Simulation summary

With r2SCAN-D4//ωB97X-D3(BJ), we obtain for the gas-phase dissociative electron attachment e⁻ + c-C4F8O → C4F7O⁻ (SMILES F[C]1OC(F)(F)C(F)(F)C1(F)F) + F (parent molecule: octafluorotetrahydrofuran) (remark: not checked against measurements) a thermochemical threshold at 0 K of 2.98 eV.
With B2GP-PLYP-D3(BJ)//ωB97X-D3(BJ), we obtain for OH⁻ formation from gaseous Sc(OH)₂ by electron-induced ion-pair dissociation, leaving Sc(OH)⁺ (remark: not checked against measurements) a thermochemical threshold at 0 K of 9.77 eV.
Calculations on the gas-phase dissociative ionization e⁻ + RuH2Cl → RuH2⁺ (rearranged) + Cl + 2 e⁻ with PBE0-D3(BJ)//ωB97X-D3(BJ) (remark: not checked against measurements; a species has a lower, rearranged form) yield a thermochemical threshold at 0 K of 10.83 eV.
With ωB97M-V//ωB97X-D3(BJ), we obtain for the gas-phase dissociative ionization e⁻ + InBrI → InBr + I⁺ + 2 e⁻ (remark: not checked against measurements) a thermochemical threshold at 0 K of 11.15 eV.
With ωB97M-V//ωB97X-D3(BJ), we obtain for the gas-phase dissociative electron attachment e⁻ + SiMe3(NEtMe) → SiMe2(NEtMe)⁻ + CH3 (remark: not checked against measurements) a thermochemical threshold at 0 K of 3.01 eV.
With B2GP-PLYP-D3(BJ)//ωB97X-D3(BJ), we obtain for the gas-phase ion-pair formation e⁻ + CF3OCF=CF2 → CF3O⁻ + C2F3⁺ + e⁻ (parent molecule: perfluoro(methyl vinyl ether)) (remark: not checked against measurements; a ground state's spin is unsure) a thermochemical threshold at 0 K of 10.18 eV.
Calculations on the electron-induced loss of a singly charged fluorine cation from gas-phase HfF₄ leaving neutral HfF₃ and 2 free electrons with r2SCAN-D4//ωB97X-D3(BJ) (remark: not checked against measurements) yield a thermochemical threshold at 0 K of 24.43 eV.
Calculations on the gas-phase dissociative ionization e⁻ + TeMe(SH) → TeMe⁺ + SH + 2 e⁻ with CCSD(T)//ωB97X-D3(BJ) (remark: not checked against measurements) yield a thermochemical threshold at 0 K of 10.50 eV.
With B2GP-PLYP-D3(BJ)//ωB97X-D3(BJ), we obtain for the gas-phase electron-impact dissociative ionization e + SiCl(OH)₂ → Si(OH)₂⁺ + Cl + 2e (remark: not checked against measurements) a thermochemical threshold at 0 K of 11.70 eV.
With ωB97M-V//ωB97X-D3(BJ), we obtain for the gas-phase dissociative ionization e⁻ + SnCl2(OMe) → SnCl(OMe)⁺ + Cl + 2 e⁻ (remark: not checked against measurements) a thermochemical threshold at 0 K of 11.08 eV.
Calculations on the gas-phase dissociative electron attachment e⁻ + MoMeCl5 → MoCl5⁻ + CH3 with r2SCAN-D4//ωB97X-D3(BJ) (remark: not checked against measurements) yield a thermochemical threshold at 0 K of -3.45 eV.
Calculations on the gas-phase dissociative electron attachment e⁻ + GaH3(NCMe) → GaH2(NCMe)⁻ (as loosely held pieces) + H (NCMe: acetonitrile) with ωB97M-V//ωB97X-D3(BJ) (remark: not checked against measurements) yield a thermochemical threshold at 0 K of 2.28 eV.
Calculations on the gas-phase dissociative electron attachment e⁻ + GeMe3(OSiH3) → GeMe2(OSiH3) + CH3⁻ with PBE0-D3(BJ)//ωB97X-D3(BJ) (remark: not checked against measurements) yield a thermochemical threshold at 0 K of 3.42 eV.
Calculations on the gas-phase dissociative electron attachment e⁻ + Si(NCO)4 → Si(NCO)3 + NCO⁻ with ωB97M-V//ωB97X-D3(BJ) (remark: not checked against measurements) yield a thermochemical threshold at 0 K of 1.89 eV.
Calculations on electron-attachment-induced dissociation of gaseous AuO into O⁻ and a neutral gold atom with PBE0-D3(BJ)//ωB97X-D3(BJ) (remark: not checked against measurements; includes a large, rough spin-orbit shift) yield a thermochemical threshold at 0 K of 0.84 eV.
With CCSD(T)//ωB97X-D3(BJ), we obtain for the gas-phase dissociative electron attachment e⁻ + NHEt → C2H5⁻ + NH (parent molecule: ethylaminyl radical) (remark: not checked against measurements) a thermochemical threshold at 0 K of 3.52 eV.